{"compound": "KAg₃F₆", "space_group": "Cmmm", "method": "r²SCAN", "density of states N(E) averaged over approximately E_F ± 0.2 eV [states/eV per atom]": 0.442}
{"compound": "Sc₃Al", "space_group": "Pm-3m", "system": "lattice parameters set to Sc₃Sn values", "method": "GGA-PBEsol", "density of states N(E) averaged over approximately E_F ± 0.2 eV [states/eV per atom]": 1.485, "average Fermi velocity [10⁵ m/s]": 2.194, "Hill-averaged shear modulus G_H [GPa]": 40.46, "E_VRH [GPa]": 98.23, "C11 [GPa]": 98.26, "C12 [GPa]": 36.71}
{"compound": "Ta2V4FeIr", "space_group": "Pm", "system": "+0.5% uniaxial strain along [010]", "method": "r²SCAN", "density of states N(E) averaged over approximately E_F ± 0.2 eV [states/eV per atom]": 0.630, "ΔE vs. the undeformed cell [meV/atom]": 0.488, "σ_uniaxial (tensile > 0) [GPa]": 1.950}
{"compound": "RbAg₃I₆", "space_group": "Cmmm", "method": "MS-PBEl", "density of states N(E) averaged over approximately E_F ± 0.2 eV [states/eV per atom]": 0.333}
{"compound": "A15 V₃Au", "system": "-0.5% [001] uniaxial strain", "method": "MS-PBEl", "density of states N(E) averaged over approximately E_F ± 0.2 eV [states/eV per atom]": 1.573, "ΔE vs. the undeformed cell [meV/atom]": 0.341, "σ_uniaxial (tensile > 0) [GPa]": -1.303}
{"compound": "Sb₂AlNAs₂", "space_group": "P-3m1", "method": "PBEsol+D3(BJ)", "density of states N(E) averaged over approximately E_F ± 0.2 eV [states/eV per atom]": 0.261}
{"compound": "Au₃GaTe₄", "space_group": "I-42m", "method": "r2SCAN+D3(BJ)-ATM", "density of states N(E) averaged over approximately E_F ± 0.2 eV [states/eV per atom]": 0.530}
{"compound": "Au₃Ga", "space_group": "Immm", "method": "SCAN+rVV10", "density of states N(E) averaged over approximately E_F ± 0.2 eV [states/eV per atom]": 0.226, "average Fermi velocity [10⁵ m/s]": 8.924}
{"compound": "Au7Zn2", "space_group": "P-31m", "system": "on the lattice of Au7Ni2", "method": "r²SCAN", "density of states N(E) averaged over approximately E_F ± 0.2 eV [states/eV per atom]": 0.288}
{"compound": "YCuO₃", "space_group": "Pm-3m", "method": "PBEsol+SOC", "density of states N(E) averaged over approximately E_F ± 0.2 eV [states/eV per atom]": 0.204}
{"compound": "Co₂CuAl", "space_group": "P4/mmm", "method": "r²SCAN", "density of states N(E) averaged over approximately E_F ± 0.2 eV [states/eV per atom]": 0.728, "average Fermi velocity [10⁵ m/s]": 2.999, "DOS spin polarization near E_F [%]": -64.49, "highest spin magnetic moment among all atomic sites [μB]": 1.385}
{"compound": "HfZrTi₂N₄", "space_group": "R3m", "method": "r²SCAN", "density of states N(E) averaged over approximately E_F ± 0.2 eV [states/eV per atom]": 0.336}
{"compound": "Y₂NBi", "space_group": "P4/nmm", "system": "strained +6.75% in shear between [100] and [001]", "method": "vdW-DF-C09", "density of states N(E) averaged over approximately E_F ± 0.2 eV [states/eV per atom]": 0.105}
{"compound": "Ti2WMoC4", "space_group": "C2/m", "method": "optB88-vdW", "density of states N(E) averaged over approximately E_F ± 0.2 eV [states/eV per atom]": 0.339}
{"compound": "Co₆BGe₂", "space_group": "P-62m", "method": "GGA-PBEsol", "density of states N(E) averaged over approximately E_F ± 0.2 eV [states/eV per atom]": 1.076, "DOS spin polarization near E_F [%]": -48.07, "highest spin magnetic moment among all atomic sites [μB]": 1.026}
{"compound": "YRu₃B₂", "space_group": "P6/mmm", "method": "MS-B86bl", "density of states N(E) averaged over approximately E_F ± 0.2 eV [states/eV per atom]": 0.643}